Calculated properties

transition-state theory on rev-vdW-DF2//r²SCAN+rVV10 run on amorphous SiO2 surface bearing 4.1 OH groups per nm², tetrakis(dimethylamido)hafnium adsorbed on a full inhibitor layer of butyl(dimethylamino)dimethylsilane (bound by SiMe2(nBu)(NMe2) + H* → SiC6H15* + C2H7N; 2.1 per nm²), 1.45 nm² slab cell, gas phase at 10 Pa (remark: not checked against measurements; one patch of a glass that a learned potential made; the slab has a lower form; with estimated vibrations) finished: log10 of the equilibrium fractional coverage by the intact molecule, ignoring reactions (250 °C) = -8.4
transition-state theory on rev-vdW-DF2//r²SCAN+rVV10 run on bare tungsten(110), ZrCl4 adsorbed on a full inhibitor layer of aniline (bound by aniline → C6H6N* + ½ H2; 2.0 per nm²), less one molecule per cell,, 1.48 nm² slab cell, gas phase at 10 Pa (remark: not checked against measurements; with estimated vibrations) finished: log10 of the equilibrium fractional coverage by the intact molecule, ignoring reactions (250 °C) = 0.0
transition-state theory on rev-vdW-DF2//r²SCAN+rVV10 run on amorphous Si3N4 with 4.3 NH2 and 4.3 NH per nm², tricarbonyl(trimethylenemethane)ruthenium adsorbed on a full inhibitor layer of HCOOH (bound by HCOOH + NH2* → CHO2* + NH3; 4.3 per nm²), 1.16 nm² cell, gas at 10 Pa (remark: not checked against measurements; one patch of a glass that a learned potential made; the slab has a lower form; with estimated vibrations) finished: log10 of the equilibrium fractional coverage by the intact molecule, ignoring reactions (250 °C) = -9.3
transition-state theory on rev-vdW-DF2//r²SCAN+rVV10 run on bare ruthenium(0001), 1,3-dimethylimidazol-2-ylidene adsorbed, 1.01 nm² slab cell, gas phase at 10 Pa (remark: this method missed its lab check on desorption) finished: log10 of the equilibrium fractional coverage by the intact molecule, ignoring reactions (250 °C) = 0.0
transition-state theory on rev-vdW-DF2//r²SCAN+rVV10 run on clean TiN (100) facet, bis(ethylcyclopentadienyl)ruthenium adsorbed on a full inhibitor layer of 1-hexyne (bound by BuCCH → C6H9* + ½ H2; 5.6 per nm²), 1.78 nm² slab cell, gas phase at 10 Pa (remark: not checked against measurements; with estimated vibrations) finished: log10 of the equilibrium fractional coverage by the intact molecule, ignoring reactions (250 °C) = -10.5